DFT results

| Crystal | Space group | Case | Theory | Remark | Result |
|---|---|---|---|---|---|
| wurtzite ZnO | - | substitutional palladium impurity at the zinc site (PdZn), charge 0, spin 1, about Cs symmetry, nucleus: O with 4 Zn at 1.98 to 2.00 Å, 3.06 Å from the atom with the most spin | HSE06 | - | principal ¹⁷O hyperfine value (smallest in size) -3.94 MHz; principal ¹⁷O hyperfine value (middle in size) -4.01 MHz; principal ¹⁷O hyperfine value (largest in size) -7.94 MHz; core-polarization part of the isotropic ¹⁷O hyperfine coupling 0.84 MHz |
| amorphous Al2O3 between TaN(001) electrodes with 4.8 more O per nm² | - | Ta atom (bonded to 5 N at 2.22 to 2.28 Å; 1.8 Å from the defect's centre; 4.4 Å into the electrode from the electrode's outer plane) at an N vacancy (4.4 Å into the electrode from the electrode's outer plane) in a stack | PBEsol ΔSCF on r2SCAN geometries | atoms' shifts narrowly missed their lab check; one small model of the interface; the stack has a lower, rebuilt form | core-level Ta 4f binding-energy shift (relative to the same atom without the defect) -0.66 eV; initial-state part of the Ta 4f shift (relative to the same atom without the defect) -0.71 eV; final-state (screening) part of the Ta 4f shift (relative to the same atom without the defect) 0.05 eV |
| CH₂CH₂I* on Br-precovered Mo(110), 5.3 Br nm⁻² | - | supercell area of 1.12 nm² | RPBE//rev-vdW-DF2 | the same calculation in rev-vdW-DF2 missed its lab check on clean surfaces; the layer rearranges into a higher form than its reference, and a lower one may exist; an adsorbed state may be short-lived | formation energy (against CH4(g), HI(g) and H2(g)) 2.70 eV; change in adsorption energy from the clean surface (positive if weaker) 0.81 eV |
| Al₃Pd₂ | P3̄m1 | interstitial oxygen atom (Oᵢ), displacing one Pd atom from its lattice site | PBEsol + defect scattering theory | not checked against measurements; less reliable, as a host atom has left its site | residual resistivity in the dilute limit (averaged over directions) 27.9 μΩ cm per at.% |
| loss of one O atom from adsorbed CHCHO to the Ir(100) surface, leaving C₂H₂* and O* | - | - | rev-vdW-DF2 | - | C-O distance in the transition state (breaking bond) 1.91 Å; magnitude of the transition state's imaginary frequency (rigid slab) 409 cm-1; net Bader charge on the adsorbate in the transition state -0.86 e; zero-point correction to the forward barrier -0.07 eV |
| amorphous indium zinc oxide with an atomic In:Zn ratio of 1:3 | - | Zn atom (bonded to 4 O; 2.63 Å from the defect) at two interstitial H from a split H2 (charge 0; as one H on metal and a hydroxyl; the metals nearest to either H are Zn at 1.6 Å, Zn at 2.3 Å, Zn at 2.4 Å, Zn at 2.4 Å and Zn at 2.6 Å) | HSE06 on r2SCAN geometries | such values missed their lab check; a learned potential made the glass | quadrupole coupling C_Q of ⁶⁷Zn -14.7 MHz |
| amorphous In-Zn oxide (In:Zn = 1:2) | - | Zn atom (bonded to 5 O; to 4 O without the defect; 3.31 Å from the defect) at interstitial H (charge +1; as a hydroxyl; nearest metals Zn at 2.4 Å, Zn at 2.4 Å, Zn at 2.5 Å, Zn at 2.6 Å and In at 2.6 Å) | HSE06 on r2SCAN geometries | such values missed their lab check; a learned potential made the glass | quadrupole coupling C_Q of ⁶⁷Zn -22.1 MHz |
| ligand-exchange pathway from Ti(C₂H₅)Cl₃ + Zn(C₂H₅)₂ to Ti(C₂H₅)₂Cl₂ + Zn(C₂H₅)Cl in the gas phase | - | - | PBE0-D3(BJ)//ωB97X-D3(BJ) | not checked against measurements; the saddle lies below the separated products; a lower saddle may exist | activation enthalpy at 298 K (from separated reactants, singlet path) -3.7 kJ/mol |